First-principles data

Crystal & Space group & System & Method & Remark & Quadrupole coupling eQVzz/h of ⁹¹Zr [MHz] \\
\hline
monoclinic zirconia & P2$_1$/c, monoclinic & Cl–La complex (ClO–LaZr), charge -1, spin 1/2, on the O site with 3 Zr at a mean 2.09 Å, about C1 symmetry, nucleus: Zr with 6 O at 2.05 to 2.30 Å and 1 Cl at 2.49 Å, with the most spin & PBEsol on HSE06 geometries & not checked against measurements; the sign means little, as η is near 1 & 37.9 \\